cubic BAs (space group F-43m), interstitial Cl, charge +1, no free-carrier scattering | r²SCAN + T-matrix and Boltzmann transport (remark: this method missed its lab check on dopants that give free carriers; rough, as an atom is too loosely held to be harmonic) | number density of defects degrading the 300 K lattice thermal conductivity by 10%: 5.2e+17 cm^-3 | number density of defects degrading the 300 K lattice thermal conductivity by 50%: 5.5e+18 cm^-3
MgZn$_{3}$Se$_{4}$ (space group P$\bar{4}$3m, cubic), vanadium incorporated on the Zn sublattice, ordered phase of the alloy | DD-RSH-CAM (remark: less sure for a partly filled d or f shell; this method missed its lab check) | (+1/0) charge transition level above the VBM: 1.51 eV | (+1/0) charge transition level below the CBM: 1.86 eV
zinc oxide, pair made of interstitial H and In incorporated on the Zn sublattice, N↑ − N↓ equivalent to 1 μB at q = +1 and 0 μB at q = 0, higher-lying local minimum at q = +1 | HSE06 (remark: one charge is never the lowest (negative U); the pair isn't bound at some charges; such energies were too low in their lab check) | vertical emission energy for radiative electron capture at charge state +1: 0.22 eV | Franck-Condon photoionization energy for electron release from charge 0: 2.12 eV | vertical emission energy for radiative hole capture at charge state 0: 0.42 eV | vertical photoionization energy for hole emission from charge state +1: 2.32 eV
(111) surface of TiN with a full NH overlayer where the next nitrogen layer would lie, F atom (in F4S, which has no bond to the surface; bonded to S; accepting an H bond from N; one of 2 alike) of reacted SF6 (split into F4S (with no bond to the surface) and 2 × F (on Ti)), adsorbate coverage of 1.08 per nm² | PBEsol ΔSCF on r²SCAN+rVV10 geometries (remark: its lab check passed, but had no case like this; an idealized termination; other products may be lower; a charge-transfer final state, so the main line may lie higher) | binding energy of the F 1s photoemission line (zero at the Fermi level, calibrated using one measured line): 685.36 eV